Calculated properties

LAK on r2SCAN geometries gives an H atom (neighbours Zn at 1.72 Å (which has 4 O), In at 2.13 Å (6 O); nearest O at 2.17 and 2.52 Å) with the most spin in its sphere at interstitial H (charge 0; as H on metal; nearest metals Zn at 1.7 Å, In at 2.1 Å, In at 2.7 Å, In at 3.1 Å and Ga at 3.3 Å) in amorphous InGaZnO4 (remark: a learned potential made the glass; the structure isn't a minimum in HSE06; this form is never the stable one in HSE06) a ¹H Fermi contact hyperfine coupling of 751 MHz, an A_min(¹H) (hyperfine principal value of smallest magnitude) of 750 MHz, a ¹H hyperfine coupling tensor principal component (intermediate in magnitude) of 750 MHz and a ¹H HFCC (largest-magnitude principal component) of 754 MHz.